Calculated properties

Within r2SCAN+rVV10, cadmium-doped wurtzite ZnO (8.33% of cation sites) ((0001) film, -1% biaxial strain, one Zn$_{44}$Cd$_4$O$_{48}$ SQS) (remark: this method missed its lab check) is found to have an ε$_∞$ perpendicular to c of 4.58 and a high-frequency dielectric constant parallel to the c axis of 4.69.
lithium- and zirconium-codoped wurtzite GaN, with 8.33% and 16.7% of cation sites occupied, respectively (stress-free, Ga$_{36}$Zr$_8$Li$_4$N$_{48}$ SQS supercell, one configuration) was studied in r2SCAN (remark: the same calculation in r2SCAN+rVV10 missed its lab check), where its ε$_∞$ perpendicular to c equals 5.82 and its high-frequency dielectric constant parallel to the c axis equals 5.97.